Compound  Symmetry  Case  Method  Remark  T for full site disorder (MLIP-based CE) [K]
monoclinic RhSbAs  P21/c  pair: As Sb  PET-MAD, in a cluster expansion on structures that the potential relaxed and DFT didn't  or higher  4000